Computed values

| Compound | System | Method | Remark | Result |
|---|---|---|---|---|
| bare Si(001)-2×1 | band of the rock of GeH3 bonded to Ge (2 modes per cell) at the reacting site after the step GeH4(g) → GeH3* + H* (at neighbouring atoms of two dimers in one row (bare Si and bare Ge)), A_cell = 2.4 nm² | r2SCAN+rVV10 | not checked against measurements; the product may have lower forms | IR intensity per cell with the field normal to the surface 0.7 km/mol |
| clean TiN(100) surface | Si atom (in SiH2; bonded to 2 H, and to N of the surface) of the adsorbed product of the step SiH3* → SiH2* + H* (earlier: SiH3(NiPr2) dissociates at its bond to NiPr2), surface coverage 0.86 nm⁻² | PBEsol ΔSCF on r2SCAN+rVV10 geometries | its lab check passed, but had no case like this; the product may have lower forms | Si 2p3/2 core-level binding energy (CLBE, Fermi-level reference, aligned to one measured peak) 100.53 eV |